Calculated properties

bulk BAs (F-43m) in which Be substitutes for 3.12% of the B (N_Be = 1.1×10²¹ cm⁻³), periodic array of neutral dopants, at the undoped r2SCAN lattice, no spin-orbit coupling / DFT (r2SCAN) (remark: not checked against measurements) / free-hole density normalized to the dopant density (p/N_dop): 1